Computed values

When Ge3Si7 (R3m) (+1.6% biaxial strain in the (010) plane, other dimensions held) is calculated with GFN1-xTB (tight binding), the harmonic average of the effective mass of holes over crystal directions is 0.211 m_e, the E_strained − E_unstrained is 6.543 meV atom⁻¹ and the half-trace of the in-plane stress tensor (compression negative) is 2.767 GPa.
When cubic BaO3Sn (Pm-3m, No. 221) (under uniaxial strain of -1.5% in the [001] direction, other dimensions fixed) is calculated with PBE+SOC (remark: doubtful), the harmonic average of the effective mass of holes over crystal directions is 0.972 m_e.
When an ultrathin sheet of BiSbSe3 (biaxial strain ε_∥ = +1.5%) is calculated with GGA-PBE, the harmonic average of the effective mass of holes over crystal directions is 0.980 m_e.
We ran PBEsol+D3(BJ) on LiRbS (P4/nmm, No. 129) and found that its harmonic average of the effective mass of holes over crystal directions is 0.999 m_e.
We ran r2SCAN meta-GGA on α-quartz O2Si (P3221, No. 154) (under biaxial strain of +2.4% in the (0001) plane) (remark: doubtful) and found that its harmonic average of the effective mass of holes over crystal directions is 3.324 m_e.
When AlLaO6ScY (R3, No. 146) (under biaxial strain of +2.4% in the (10-10) plane) is calculated with SCAN (remark: doubtful), the harmonic average of the effective mass of holes over crystal directions is 1.773 m_e.
When TiSi3O8 (P3m1) (+4.5% biaxial strain in the (10-10) plane) is calculated with r2SCAN meta-GGA, the harmonic average of the effective mass of holes over crystal directions is 1.420 m_e and the half-trace of the in-plane stress tensor (compression negative) is 8.894 GPa.
When C2HfSi (P3m1, No. 156) is calculated with GGA-PBEsol, the harmonic average of the effective mass of holes over crystal directions is 0.763 m_e, the G_H is 38.32 GPa, the E_Hill is 107.1 GPa, the elastic stiffness constant C11 is 296.1 GPa and the elastic stiffness constant C12 is 101.0 GPa.
We ran PBE+D3(BJ) on MoS4W (R3m, No. 160) and found that its harmonic average of the effective mass of holes over crystal directions is 0.658 m_e.
When LaB3O6 (C2/c) (+2.4% biaxial strain in the (001) plane) is calculated with GGA-PBEsol, the harmonic average of the effective mass of holes over crystal directions is 2.036 m_e, the E_strained − E_unstrained is 5.235 meV atom⁻¹ and the half-trace of the in-plane stress tensor (compression negative) is 3.285 GPa.
We ran GGA-PBEsol on Al2AsSb (Ima2, No. 46) and found that its harmonic average of the effective mass of holes over crystal directions is 0.187 m_e and its energy relative to the P-4m2 ordering is 3.361 meV atom⁻¹.
When HfO4Ti (R-3m, No. 166) (at a pressure of 20 GPa) is calculated with rVV10, the harmonic average of the effective mass of holes over crystal directions is 0.658 m_e.